PBE+D3(BJ) predicts that Hf3SnSe8 [P-3m1] has a bulk modulus of 35 GPa.